{"formula": "LaCr4C4", "sg": "I4/m", "xc": "DFT (r2SCAN)", "magnetic moment [Bohr magnetons per atom]": 0.00}